Calculated properties

Compound	System	Method	Remark	d(O–In) [Å]	Length of the O-Mo bond to the adsorbed species [Å]
adsorbate-free In2O3(111) in the bixbyite structure	surface O atom (bonded to In, and to Mo of the adsorbate; 1.1 Å above the adsorbate-free surface's top heavy atom) beside the adsorbed product of the step MoO2Cl2 → MoO2Cl* + Cl*, θ = 0.56 nm⁻²	r2SCAN+rVV10	the product may have lower forms	2.26	1.74